Computed values

formula & space group & system & functional & result \\
\hline
LaPb$_{7}$ & P4/mmm & - & DFT-r2SCAN & E$_{f}$ -0.26 eV/atom \\
Li$_{2}$Hf$_{5}$B$_{8}$ & P$\bar{3}$m1 & - & PBEsol, for its lowest face & E$_{surf}$ 0.45 J/m2; work function 3.06 eV \\
TiNb7N12 & Pm & compare: mixture & PBEsol against the same mixture relaxed again & energy above the competing phase assemblage at the GGA-PBEsol level 51 meV atom⁻¹ \\
HgTiNbAsS$_{2}$(0001) slab & R3m & - & r2SCAN+rVV10 & E$_{surf}$ 0.26 J/m2 \\
NaAgGeSeS$_{2}$ & Cc & - & r2SCAN+rVV10 & net magnetic moment μ 0.00 μ_B/atom \\
Y$_{2}$NiN(111) slab & Cmcm & no spin & DFT-r2SCAN & E$_{surf}$ 1.03 J/m2 \\
CoNb11As4Te12 & Pm & - & DFT-r2SCAN & volume per atom 24.4 Å3/atom \\
NH4CuAl2(NH3)F8 & P1 & - & DFT-r2SCAN & net magnetic moment μ 0.00 μ_B/atom \\
NiMnF$_{8}$ & I$\bar{4}$ & - & r2SCAN+rVV10 & E$_{f}$ -2.11 eV/atom \\
KSc$_{2}$PaS$_{4}$(01$\bar{1}$8) slab & R$\bar{3}$m & - & DFT-r2SCAN & WF 2.72 eV \\
Ge$_{2}$MoN$_{4}$ & P2$_{1}$/m & - & DFT-HSE06 & calculated band gap E$_{g}$ 1.22 eV \\
Ti$_{29}$N$_{35}$(001) slab & P$\bar{1}$ & - & DFT-r2SCAN & E$_{surf}$ 1.31 J/m2 \\